(111) Sc6Sn2O surface (space group #225), thickness t = 10.2 Å
functional: DFT-r2SCAN
WF: 3.83 eV

YbRu2Si2, (100) film, about 8 Å thick, with Au for the outermost Ru
functional: HSEsol
WF: 4.30 eV

(001) Ta6W5Ru surface (space group #71), thickness t = 6.8 Å
functional: N12
WF: 4.53 eV

(110) Ba5Sr4Mg surface (space group #123), thickness t = 12.3 Å
functional: HISS
WF: 2.42 eV